Calculated properties

With PBEsol on r2SCAN geometries, we obtain for vacancy-mediated Y diffusion in V2AlC (No. 194) (substitutional on the Al site, paired with V_Al) (remark: the same calculation in r2SCAN missed its lab check; an upper bound) an activation energy of diffusion at a fixed vacancy concentration of 0.47 eV.

With DFT (r2SCAN), we obtain for vacancy-mediated K diffusion in TiSi (No. 62) (replacing silicon, paired with a silicon vacancy, with b < c < a) (remark: this method missed its lab check; an upper bound) an activation energy of diffusion at a fixed vacancy concentration of 0.75 eV.

With RPBE on r2SCAN geometries, we obtain for Ge migration by the vacancy mechanism in Ti3SiC2 (P63/mmc) (on Si's site, paired with a vacancy of Si) (remark: the same calculation in r2SCAN missed its lab check) an activation energy of diffusion at a fixed vacancy concentration of 0.68 eV.

Calculations on Y migration by the vacancy mechanism in RuSi (Pm-3m) (on Ru's site, paired with a vacancy of Ru) with RPBE on r2SCAN geometries (remark: the same calculation in r2SCAN missed its lab check; may not be converged with the cell's size; an upper bound) yield an activation energy of diffusion at a fixed vacancy concentration of 2.47 eV.

With PBEsol on r2SCAN geometries, we obtain for vacancy-mediated Zn diffusion in PtAl2 (No. 225) (substitutional on the Al site, paired with V_Al) (remark: the same calculation in r2SCAN missed its lab check) an activation energy of diffusion at a fixed vacancy concentration of 0.91 eV.

With PBEsol on r2SCAN geometries, we obtain for vacancy-mediated Re diffusion in Mo3Al (No. 223) (substitutional on the Mo site, paired with V_Mo) (remark: the same calculation in r2SCAN missed its lab check; an upper bound) an activation energy of diffusion at a fixed vacancy concentration of 3.38 eV.

With DFT (r2SCAN), we obtain for vacancy-mediated Be diffusion in Ti2AlC (No. 194) (substitutional on the Al site, paired with V_Al) (remark: this method missed its lab check) an activation energy of diffusion at a fixed vacancy concentration of 0.83 eV.

With optB86b-vdW on r2SCAN geometries, we obtain for vacancy-mediated Cr diffusion in RuAl (No. 221) (substitutional on the Ru site, paired with V_Ru) (remark: the same calculation in r2SCAN missed its lab check; an upper bound) an activation energy of diffusion at a fixed vacancy concentration of 2.09 eV.

With PBEsol on r2SCAN geometries, we obtain for vacancy-mediated Ga diffusion in TaC (No. 225) (substitutional on the C site, paired with V_C) (remark: the same calculation in r2SCAN missed its lab check) an activation energy of diffusion at a fixed vacancy concentration of 3.35 eV.

With RPBE on r2SCAN geometries, we obtain for vacancy-mediated Ca diffusion in CuAl2 (No. 140) (substitutional on the Al site, paired with V_Al) (remark: the same calculation in r2SCAN missed its lab check; an upper bound) an activation energy of diffusion at a fixed vacancy concentration of 0.44 eV.

Calculations on vacancy-mediated Y diffusion in CoSi2 (No. 225) (substitutional on the Co site, paired with V_Co) with RPBE on r2SCAN geometries (remark: the same calculation in r2SCAN missed its lab check) yield an activation energy of diffusion at a fixed vacancy concentration of 0.90 eV.

With optB86b-vdW on r2SCAN geometries, we obtain for vacancy-mediated vanadium diffusion in MoC (No. 187) (substitutional on the Mo site, paired with V_Mo) (remark: the same calculation in r2SCAN missed its lab check) an activation energy of diffusion at a fixed vacancy concentration of 2.84 eV.

With optB86b-vdW on r2SCAN geometries, we obtain for vacancy-mediated Fe diffusion in Ni3Si (No. 221) (substitutional on the Ni site, paired with V_Ni) (remark: the same calculation in r2SCAN missed its lab check; an upper bound) an activation energy of diffusion at a fixed vacancy concentration of 0.97 eV.

With DFT (r2SCAN), we obtain for Bi migration by the vacancy mechanism in WSi2 (I4/mmm) (on Si's site, paired with a vacancy of Si) (remark: this method missed its lab check; may not be converged with the cell's size) an activation energy of diffusion at a fixed vacancy concentration of -0.16 eV.

With PBEsol on r2SCAN geometries, we obtain for vacancy-mediated Ir diffusion in TiSi2 (No. 63) (on the Si site, paired with a V_Si, axes a < c < b) (remark: the same calculation in r2SCAN missed its lab check) an activation energy of diffusion at a fixed vacancy concentration of 1.38 eV.

With PBEsol on r2SCAN geometries, we obtain for vacancy-mediated In diffusion in OsAl (No. 221) (substitutional on the Os site, paired with V_Os) (remark: the same calculation in r2SCAN missed its lab check; an upper bound) an activation energy of diffusion at a fixed vacancy concentration of 2.91 eV.

With PBEsol on r2SCAN geometries, we obtain for vacancy-mediated Sb diffusion in NiAl (No. 221) (substitutional on the Al site, paired with V_Al) (remark: the same calculation in r2SCAN missed its lab check; an upper bound) an activation energy of diffusion at a fixed vacancy concentration of 1.61 eV.

With PBEsol on r2SCAN geometries, we obtain for vacancy-mediated Pt diffusion in NiSi (No. 62) (Pt_Si + V_Si start, lowest-energy pair with Pt on the Ni site, axes b < a < c) (remark: the same calculation in r2SCAN missed its lab check; may not be converged with the cell's size) an activation energy of diffusion at a fixed vacancy concentration of 1.06 eV.

Calculations on vacancy-mediated Rh diffusion in TiAl3 (No. 139) (starting from an Rh_Al–V_Al pair, whose minimum-energy arrangement puts Rh on the Ti sublattice) with PBEsol on r2SCAN geometries (remark: the same calculation in r2SCAN missed its lab check) yield an activation energy of diffusion at a fixed vacancy concentration of 0.83 eV.

Calculations on vacancy-mediated Au diffusion in IrAl (No. 221) (substitutional on the Ir site, paired with V_Ir) with optB86b-vdW on r2SCAN geometries (remark: the same calculation in r2SCAN missed its lab check; an upper bound) yield an activation energy of diffusion at a fixed vacancy concentration of 4.22 eV.

With PBEsol on r2SCAN geometries, we obtain for vacancy-mediated Ge diffusion in Ti5Si3 (No. 193) (starting from an Ge_Ti–V_Ti pair, whose minimum-energy arrangement puts Ge on the Si sublattice) (remark: the same calculation in r2SCAN missed its lab check; an upper bound) an activation energy of diffusion at a fixed vacancy concentration of 2.12 eV.

Calculations on vacancy-mediated Rh diffusion in IrSi (No. 62) (replacing iridium, paired with an iridium vacancy, b the shortest and c the longest axis) with DFT (r2SCAN) (remark: this method missed its lab check; an upper bound) yield an activation energy of diffusion at a fixed vacancy concentration of 2.88 eV.

With optB86b-vdW on r2SCAN geometries, we obtain for vacancy-mediated Ta diffusion in HfB2 (No. 191) (substitutional on the Hf site, paired with V_Hf) (remark: the same calculation in r2SCAN missed its lab check; may not be converged with the cell's size) an activation energy of diffusion at a fixed vacancy concentration of 6.85 eV.

With optB86b-vdW on r2SCAN geometries, we obtain for Ga migration by the vacancy mechanism in NbN (P-6m2) (on Nb's site, paired with a vacancy of Nb) (remark: the same calculation in r2SCAN missed its lab check) an activation energy of diffusion at a fixed vacancy concentration of 2.32 eV.

With DFT (r2SCAN), we obtain for vacancy-mediated Sb diffusion in IrO2 (No. 136) (substitutional on the Ir site, paired with V_Ir) (remark: this method missed its lab check; a structure wasn't relaxed in its final electronic state) an activation energy of diffusion at a fixed vacancy concentration of 4.73 eV.

With DFT (r2SCAN), we obtain for vacancy-mediated Nb diffusion in Ru2Al3 (No. 139) (starting from an Nb_Ru–V_Ru pair, whose minimum-energy arrangement puts Nb on the Al sublattice) (remark: this method missed its lab check; an upper bound) an activation energy of diffusion at a fixed vacancy concentration of 2.94 eV.

Calculations on vacancy-mediated Sn diffusion in Ti2CN (No. 141) (ordered compound, not a random alloy, X_Ti–V_Ti pair (X = migrating atom)) with DFT (r2SCAN) (remark: this method missed its lab check) yield an activation energy of diffusion at a fixed vacancy concentration of 4.05 eV.

With optB86b-vdW on r2SCAN geometries, we obtain for vacancy-mediated Mg diffusion in VN (No. 187) (on the V sublattice, in a pair with one V vacancy) (remark: the same calculation in r2SCAN missed its lab check; a structure wasn't relaxed in its final electronic state) an activation energy of diffusion at a fixed vacancy concentration of 2.00 eV.

With RPBE on r2SCAN geometries, we obtain for vacancy-mediated Ni diffusion in Mo3Si (No. 223) (substitutional on the Mo site, paired with V_Mo) (remark: the same calculation in r2SCAN missed its lab check; an upper bound) an activation energy of diffusion at a fixed vacancy concentration of 1.57 eV.

With PBEsol on r2SCAN geometries, we obtain for vacancy-mediated Pd diffusion in ZrC (No. 225) (substitutional on the Zr site, paired with V_Zr) (remark: the same calculation in r2SCAN missed its lab check; a lower path may be missing) an activation energy of diffusion at a fixed vacancy concentration of 1.88 eV.

With PBEsol on r2SCAN geometries, we obtain for vacancy-mediated Fe diffusion in WC (No. 187) (substitutional on the C site, paired with V_C) (remark: the same calculation in r2SCAN missed its lab check; an upper bound; a lower path may be missing) an activation energy of diffusion at a fixed vacancy concentration of 1.57 eV.

Calculations on vacancy-mediated Si diffusion in ScAl (No. 221) (substitutional on the Al site, paired with V_Al) with DFT (r2SCAN) (remark: this method missed its lab check; the whole cell distorts, so it may depend on the cell's size; an upper bound) yield an activation energy of diffusion at a fixed vacancy concentration of 2.48 eV.